First-principles data

silver chromium tin sulfide (AgCrSnS3) (Cmcm, No. 63); r²SCAN shifted to the HSE06 gap; theoretical energy difference ΔE (absorption onset minus band gap) 0.34 eV; energy at which direct absorption first reaches 10 per micrometre 1.81 eV; α_direct at λ = 589 nm 15 per μm; η_max of an ideal 0.5 μm thick solar cell (direct transitions only) 22.8 %